Calculated properties

| formula | space group | case | functional | result |
|---|---|---|---|---|
| Ge3AsP2 | C2/m, #12 | substitutional Sb impurity at the Ge site (next to 1 Ge and 3 P), on 1 of 18 sublattice sites | r2SCAN+D3(BJ) | unit-cell edge length a 15.98 Å; b 3.689 Å; c-axis length 9.458 Å; doped-site bond distance d_avg, averaged over the 4 nearest neighbours 2.593 Å; relative change in volume per atom 0.221 % |
| GdVO4 | - | film, in (100) orientation,, ca. 7 Å thick | PBEsol | CBM depth below vacuum 4.21 eV |
| MoCoGe4 | Pmc21, #26 | neutral Mo monovacancy, 24-atom supercell, referenced to the pure elements | MACE-MPA-0 (machine-learned potential) | formation energy E_f 1.14 eV |
| Pt3O4 | Pm-3n | (111) surface, 4.8 Å film | r2SCAN | avg. NN distance r_NN 1.937 Å; slab thickness between the outermost nuclei 3.459 Å; closest atom–atom distance 1.907 Å |